HSE06 on r2SCAN geometries run on SiC in P63mc, B substituting for Si at the (0001) single Shockley-type stacking fault, (4,2) in Zhdanov notation,, 6H polytype, Zhdanov numbers counted towards the Si face, charge -1 (remark: not checked against measurements) finished: dopant segregation energy at the site closest to the fault plane, taken from the side of the polar fault with the lower dopant energy, negative values meaning segregation is favored = -0.017 eV, dopant segregation energy at the most favorable site near the fault, taken from the side of the polar fault with the lower dopant energy, negative values meaning segregation is favored = -0.043 eV
HSE06 ΔSCF on r2SCAN+rVV10 geometries run on hydroxylated α-Al2O3(0001), with 15.3 bridging OH per nm², F atom (bonded to P; accepting 2 H bonds from O; one of 4 alike) of intact adsorbed PF5, coverage 0.73 per nm² (remark: not checked against measurements; at best metastable, as a reacted form is lower; a bond of the surface opens) finished: F 1s BE relative to that of F bound to P in PF5 vapor (1.54 Å from the adjacent heavy atom) = -4.47 eV
PBE0-D3(BJ) run on the gas-phase reaction Pt(MeCp)2 → Pt(MeCp) + MeCp finished: min. d(Pt-C) to the dissociating ligand, reactant structure = 2.102 Å, maximum Pt–C bond distance to the dissociating ligand in the undissociated reactant = 2.774 Å, Σ(Wiberg-Mayer bond orders) to the leaving ligand = 1.17, Bader charge of the leaving ligand in the reactant = -0.14 e, electronic dissociation energy to frozen fragments = 404 kJ/mol
r2SCAN+rVV10 run on Fe-doped tetragonal (P42/nmc) HfO2 with Fe on 12.5% of cation sites and compensating vacancies on 3.12% of O sites, stress-free, one quasi-random Hf28Fe4O62 cell (remark: the tetragonal cell is distorted, and is tetragonal only on average) finished: mass density ρ = 9.876 g/cc, effective frequency of the polar phonons = 275 1/cm
LDA run on Dy-doped tetragonal (P42/nmc) ZrO2 with Dy on 12.5% of cation sites and compensating vacancies on 3.12% of O sites, stress-free, one quasi-random Zr28Dy4O62 cell (remark: not checked against measurements) finished: smallest of the three pseudocubic lattice parameters = 5.070 Å, intermediate pseudocubic lattice parameter = 5.074 Å, largest pseudocubic lattice parameter = 5.091 Å
CCSD(T)//ωB97X-D3(BJ) run on formation of ZrCl3 and HCl from ZrCl4 and a free H atom via gas-phase abstraction (remark: the same calculation in ωB97M-V missed its lab check on activation energies; its basis overbinds saddles with such heavy atoms, so the barrier is probably too low) finished: activation enthalpy at 298 K relative to the separated reactants on the doublet surface = 48.2 kJ/mol
ωB97M-V//ωB97X-D3(BJ) run on gaseous (CH3)2SiHOSiH(CH2)CH3 (remark: not checked against measurements) finished: AIE (cation rearranges) = 5.43 eV
r2SCAN-D4//ωB97X-D3(BJ) run on the gas-phase dissociative electron attachment e⁻ + MoO(Me-amd) → Mo(Me-amd)⁻ + O, Me-amd: N,N'-dimethylacetamidinato (remark: not checked against measurements; a ground state's spin is unsure) finished: thermochemical threshold E_th(0 K) = 6.72 eV